Computed values

When an ordered monolayer of the alcohol C4H10O (R-OH → RO* + ½ H2, R = butyl) on pristine Al(111) (1-molecule cell, 3.63 molecules/nm²) is calculated with BEEF-vdW on rev-vdW-DF2 geometries (remark: this kind of calculation missed its lab check; such changes were mostly too negative; a thicker slab binds a little more weakly), the change in work function on coating is -1.38 eV. When an ordered monolayer of the carboxylic acid C5H10O2 (R-COOH → RCOO* + ½ H2, R = butyl) on bare Mo2N(001) in its β phase (2-molecule cell, 3.69 molecules/nm²) is calculated with rev-vdW-DF2 (remark: this kind of calculation missed its lab check; r2SCAN+rVV10's magnetism here may be an artefact; such changes were mostly too negative), the change in work function on coating is -1.04 eV.